Calculated properties

PBEsol gives As3 K1 Mg4 in R3̄m, no. 166 an electron effective mass of 0.12 electron masses.

PBEsol gives C1 In4 O4 in Cmc2₁, no. 36 an electron effective mass of 0.16 electron masses.

HSEsol gives InAl4AsSb4 in I-4 (at 1 GPa) an electron effective mass of 0.34 electron masses.

r2SCAN predicts that Tl2H4AsPO8 in C2 has an electron effective mass of 1.44 electron masses.

r²SCAN+rVV10 gives Al1 Cr1 La2 O6 in P4/mmm, no. 123 (remark: not the ground state) an electron effective mass of 0.63 electron masses.

PBEsol gives palmierite-type strontium orthovanadate ((0001) in-plane biaxial strain of +3%) an electron effective mass of 2.00 electron masses.

LDA+U predicts that Hf1 O6 Sc1 Ta1 in P3̄1c, no. 163 has an electron effective mass of 1.11 electron masses.

PBEsol predicts that Au2 K2 Se4 Ti1 in C222, no. 21 has an electron effective mass of 0.36 electron masses.

PBEsol gives Rb4 Se1 Te3 in Pm, no. 6 ((001) in-plane biaxial strain of +1.5%) an electron effective mass of 0.60 electron masses.

r2SCAN gives Br6 Cs1 I1 in P1̄, no. 2 (remark: doubtful) an electron effective mass of 0.90 electron masses.

PBEsol gives Al4 Ba1 O7 in C2/c, no. 15 an electron effective mass of 0.41 electron masses.

TASK predicts that Mg6 S2 Se1 Te3 in P31m, no. 157 ((0001) in-plane biaxial strain of -0.5%) has an electron effective mass of 0.30 electron masses.